Calculated properties

We ran r2SCAN+rVV10//rev-vdW-DF2 on dissociation of adsorbed Si2H6 into 2 adsorbed SiH3 on Rh(111) at a Cl precoverage of 6.0 nm⁻² (supercell area of 1.01 nm²) (remark: not checked against measurements; it may split as it lands; a bond is so stretched that an adsorbate may be little more than its pieces; an adsorbed state may be short-lived; the slab's lower magnetic state isn't used) and found that its reaction energy (each species adsorbed separately) is -3.88 eV.
When the reaction SiH3Me → SiCH5* + H* (SiH3Me = methylsilane) on dehydrated amorphous SiO2 with 1.4 free OH groups per nm² and strained, exposed Si atoms (surface cell area 1.45 nm²) is calculated with ωB97M-V//r2SCAN+rVV10 (remark: not checked against measurements; one patch of a glass that a learned potential made; the slab has a lower form), the reaction energy (from the separated reactants to the adsorbed products) is -1.59 eV.
When the reaction HCOOH* → HCO* + OH* on Ru(10-15) precovered with 0.6 cymene per nm² (1.69 nm² cell, cymene: p-cymene) is calculated with optB88-vdW//rev-vdW-DF2 (remark: not checked against measurements; an adsorbed state may be short-lived; the search may have missed a lower arrangement of the layer), the reaction energy (each species adsorbed separately) is -0.89 eV.
We ran r2SCAN+rVV10//rev-vdW-DF2 on breakdown of CHCCHCHC already adsorbed on tungsten (110) into CCHCHC* and CH* (remark: not checked against measurements) and found that its reaction energy (each species adsorbed separately) is -0.53 eV.